Simulation summary

r2SCAN+rVV10 gives PtTlPb (P4/nmm) a net moment of 0.00 μB/atom.